At the transition-state theory on rev-vdW-DF2//r2SCAN+rVV10 (no better than guessing on published processes) level, the initial uptake of (cyclopentadienyl)tris(dimethylamido)hafnium with no inhibitor on bare Cu(111) versus α-cristobalite SiO2(101) with 4.9 NH2 per nm² (precursor at 10 Pa) (remark: this method missed its lab check on sticking probabilities; first steps on ideal surfaces, not a film's selectivity; the slab has a lower form; this approach missed its lab check on selectivity; uptake on Cu(111) may be too high) shows a log10 of the uptake rate on Cu(111) over that on aminated cristobalite (150 °C) of 4.7, a log10 of the uptake rate on Cu(111) over that on aminated cristobalite (250 °C) of 4.1 and a log10 of the uptake rate on Cu(111) over that on aminated cristobalite (350 °C) of 3.7.